Simulation summary

Compound	Space group	Case	Functional	Result
B2NP	#156	-1% biaxial strain in the (11-20) plane	PET-MAD-S 1.6 (machine-learned potential)	energy difference ΔE with respect to the unstrained lattice 3.358 meV atom⁻¹; average in-plane stress (tensile positive) -6.044 GPa
Al3Ag	#123	on the lattice of CuAl3	GGA-PBEsol	⟨d_NN⟩ 2.731 Å; average distance from the Ag site to its 12 nearest neighbors 2.742 Å